First-principles data

| formula | symmetry | method | result |
|---|---|---|---|
| AlGaB₃N₂P₃ | Cm | DFT-LDA | mean bond length at the Al site for 3-fold coordination 2.400 Å; mean bond length at the Ga site for 3-fold coordination 1.959 Å |
| Ta₃Al₂SiC₅ | P1 | GGA-PBEsol | mean bond length at the Al site for 3-fold coordination 2.107 Å |
| AlB₂N₃ | Cm | GGA-PBE | mean bond length at the Al site for 3-fold coordination 1.784 Å |